Computed values

Compound, Symmetry, Method, Remark, ΔE_mix vs. R-3m MgHgS2 and R-3m MgCdS2 [meV per atom]
magnesium cadmium mercury sulfide (Mg3Cd2HgS6), "C2/m, no. 12", DFT (PBEsol), doubtful: the cell and its end members may not have kept one structure, -1.488